| Formula | Symmetry | Case | Theory | Remark | Result |
|---|---|---|---|---|---|
| tetragonal O$_4$TaY | P-4m2 | - | DFT (LDA) | doubtful | electron band mass 0.66 m_0 |
| monoclinic Al$_5$GaNP$_5$ | Cm | - | HSE06@PBE | - | computed VBM–CBM gap 1.61 eV |
| 8H-SZn | P6$_3$mc | uniaxial [0001] strain of +1.5% | DFT-r2SCAN | - | E$_{strain}$ 1.720 meV per atom; uniaxial stress (+ tensile, − compressive) 1.874 GPa |
| trigonal Ga$_2$NP | P3m1 | - | DFT-PBE | - | average volume per atom 16.1 Å³/atom |
| tetragonal CaO$_6$Sn$_2$Sr | P4/mmm | under 4 GPa pressure | DFT-PBEsol | doubtful | hole effective mass (harmonic mean over directions) 0.970 m_0 |
| orthorhombic FeMnNiPt | Pmmm | +0.5% isotropic strain within the (001) plane | DFT-PBE | - | total magnetic moment per atom 1.79 Bohr magnetons per atom |
| orthorhombic NbSi$_4$V$_2$W | Pmm2 | - | DFT-r2SCAN | doubtful: it includes the strain energy of another functional's geometry | E$_f$ -0.22 eV atom⁻¹ |
| ZrN | P63/mmc | - | DFT-PBE | doubtful | Fermi velocity averaged over the Fermi surface 4.572 10⁵ m/s |
| monoclinic Al$_3$GaN$_4$ | Cm | ε$_{biax}$ = +1% in the (001) plane, all other strains zero | DFT-PBEsol | - | mean NN distance 1.909 Å; shortest Ga–neighbor distance in the first coordination shell 1.945 Å; maximum distance from Ga to its first-shell neighbors 1.966 Å |
| WC-type NNb | - | +0.75% isotropic strain within the (11-20) plane | DFT-PBE | without LO-TO splitting | highest Γ-point phonon frequency 503 cm-1 |
| rhombohedral Cd$_4$Mg$_3$SeTe$_6$ | R3m | - | PET-MAD-S 1.6 (machine-learned potential) | - | lowest optical phonon frequency at Γ (imaginary shown as negative) 15.89 cm-1 |
| Ca3Ti2SnO9 | Pm | on the lattice of Pb3Ti2SnO9 | PBE0 | - | computed VBM–CBM gap 4.80 eV |